Compound & Space group & Case & Method & Electronic DOS in a window of about ±0.4 eV centered on the Fermi energy [states/eV per atom] \\
\hline
YAl2Ge2 & P-3m1 & - & PBEsol & 0.293 \\
CHf$_2$NTi$_2$ & P2 & 2 + 2 superlattice & LDA & 0.551 \\